Within rev-vdW-DF2, the band of the symmetric N-C stretch of CH3 bonded to N (one mode per cell) at the reacting site before the step NMe2* → MeN=CH2* + H* (earlier: NMe2 is adsorbed alone) on clean Ru(0001) surface (A_cell = 1.0 nm²) (remark: not checked against measurements) is found to have an IIR per cell (E ⊥ surface) of 5.1 km/mol.

The reaction Ga* + F* + H2(g) → GaH* + HF(g) at a top Ga atom (originally bonded to 5 F) on GaF3(01-12) slab at its fivefold-coordinated site (A = 2.01 nm² per surface cell) was studied in HSE06-D3(BJ)//r²SCAN+rVV10 (remark: not checked against measurements; a state may be metastable), where its ΔE_uptake of the ligand equals 1.12 eV.

Within CCSD(T)//ωB97X-D3(BJ), the gas-phase reaction between Ti(CH3)Cl3 and SiH3 yielding Ti(CH3)Cl2 and SiH3Cl by abstraction (remark: the same calculation in ωB97M-V missed its lab check on activation energies; its basis overbinds saddles with such heavy atoms, so the barrier is probably too low) is found to have an enthalpy barrier at 298 K with respect to the free reactants on the doublet potential energy surface of -1.5 kJ/mol.

The band of the Si-N stretch of NH2 bonded to Si (mixed with the motion of the slab's own bonds; the higher in wavenumber of 2 such; 2 modes per cell) at the reacting site after the step N-HfCl(NH2)2* + NH3 → N-Hf(NH2)3* + HCl (earlier: HfCl4 binds at N-H and loses Cl as HCl, then NH3 replaces the grafted group's Cl with NH2, releasing HCl (twice)) on β-Si3N4(0001) with 6.0 NH2/nm² and 6.0 NH/nm² (A_cell = 1.5 nm²) was studied in r²SCAN+rVV10 (remark: the product may have lower forms), where its bond length averaged over the stretching bonds equals 1.719 angstrom and its bond-projected interatomic force constant in Cartesian coordinates equals 20.7 eV/Å².

Interstitial Cu in HfSiO4 in I41/amd was studied in r²SCAN with HSE06 band edges (remark: a lower state may be missing; a charge may not be stable; a further charge may be stable; the carriers may be the host's own), where its upper limit of the stable charge-state range equals 3 e.

Within DFT-r2SCAN, an In atom (bonded to 6 O; 2.83 Å from the defect) at interstitial H (charge +1; as a hydroxyl; nearest metals Ga at 2.4 Å, Ga at 2.6 Å, In at 2.8 Å, In at 3.1 Å and Zn at 3.3 Å) in a-InGaZnO4 at a low density of 5.24 g/cm³ (remark: such values missed their lab check, which had only other elements; a learned potential made the glass; includes a lasting rearrangement of the glass) is found to have a quadrupole coupling constant C_Q of ¹¹⁵In of 268 MHz and an electric field gradient asymmetry parameter of 0.70.

Within RPBE//r²SCAN+rVV10, the reaction TiCl3* → TiCl2* + Cl* (further dissociation; following TiCl4 → TiCl3* + Cl*; the grafted Ti is bonded to four Ta of the surface) on Ta(110) clean surface (lateral cell area of 1.23 nm²) (remark: not checked against measurements) is found to have a reaction energy of 0.35 eV and an energy of reaction to the product, lowest-energy site found of -0.04 eV.

Within DFT-PBEsol, the band of the Si-O stretch of OH bonded to Si (mixed with the motion of the slab's own bonds; bend of OH bonded to Si; 2 modes per cell) at the reacting site before the step O-SiMe3* + MgCp2 → O-Mg(C5H5)* + Si(C5H5)Me3 (earlier: SiMe3(NMe2) binds at O-H and loses NMe2 as HNMe2) on α-cristobalite SiO2(101) with 4.9 single silanols per nm² (1.6 nm² cell) is found to have a bond length averaged over the stretching bonds of 1.634 angstrom.